Calculated properties

[DFT (r2SCAN)] silicon incorporated on the aluminum sublattice at the Σ5 (210) symmetric tilt grain boundary about [001] in CsCl-type RuAl, 2.51 solute atoms per nm²: shortest Si-Ru distance = 2.33 Å, shortest Si-Al distance = 2.65 Å, expansion normal to the boundary, relative to the clean one = -0.04 Å